rhombohedral LiScAlBiO6 (space group R3, rhombohedral) | LDA (remark: doubtful: it includes the strain energy of another functional's geometry) | ΔE_mix vs. R3 LiSc2BiO6 and R3 LiAl2BiO6 17.96 meV atom⁻¹